Simulation summary

r²SCAN run on a-InGaZnO (In:Ga:Zn = 3:2:1), Zn atom (with a share of the trapped electrons; neighbours O at 1.97, 1.99 and 2.21 Å; nearest metal Ga at 2.34 Å; 2.04 Å from the defect) at an O vacancy (charge 0; the missing O was bonded to 1 In, 1 Ga and 2 Zn; nearest metals Ga at 1.7 Å, Zn at 2.0 Å, In at 2.4 Å, Zn at 2.5 Å and Ga at 3.2 Å) (remark: a learned potential made the glass) finished: number of s electrons gained within the atom's sphere on introducing the defect = 0.09
r²SCAN run on a-InGaZnO (In:Ga:Zn = 4:2:3), In atom (with a share of the trapped electrons; neighbours O at 2.15, 2.17, 2.18, 2.22 and 2.38 Å; nearest metal In at 3.16 Å; 1.99 Å from the defect) at an O vacancy holding one H (charge -1; as H on metal; the missing O was bonded to 3 In and 1 Zn; nearest metals In at 2.0 Å, In at 2.0 Å, Zn at 2.3 Å, In at 2.7 Å and Zn at 3.2 Å) (remark: a learned potential made the glass; it may ionize in a larger cell; metals trap two of the electrons, and in HSE06 such forms are almost never as stable as charge +1) finished: number of s electrons gained within the atom's sphere on introducing the defect = 0.06
r²SCAN run on amorphous In-Ga oxide (In:Ga = 3:1), In atom (with a share of the trapped electrons; neighbours O at 2.07, 2.13, 2.15 and 2.45 Å; nearest metal In at 2.91 Å; 2.76 Å from the defect) at interstitial H (charge -1; as a hydroxyl; nearest metals Ga at 2.7 Å, Ga at 2.7 Å, In at 2.8 Å, In at 2.8 Å and Ga at 3.2 Å) (remark: a learned potential made the glass; metals trap two of the electrons, and in HSE06 such forms are almost never as stable as charge +1; includes a lasting rearrangement of the glass) finished: number of s electrons gained within the atom's sphere on introducing the defect = 0.07
r²SCAN run on a-InGaZnO (In:Ga:Zn = 2:3:1), In atom (with a share of the trapped electrons; neighbours O at 2.14, 2.17 and 2.30 Å; nearest metal Zn at 2.74 Å; 1.99 Å from the defect) at an O vacancy with one H 3.0 Å away (charge -1; as H on metal; the missing O was bonded to 2 Ga and 1 Zn; the metals nearest to the vacant site are Zn at 1.8 Å, In at 2.0 Å, In at 2.5 Å, Ga at 3.3 Å and Ga at 3.5 Å) (remark: a learned potential made the glass; metals trap two of the electrons, and in HSE06 such forms are almost never as stable as charge +1; includes a lasting rearrangement of the glass) finished: number of s electrons gained within the atom's sphere on introducing the defect = 0.20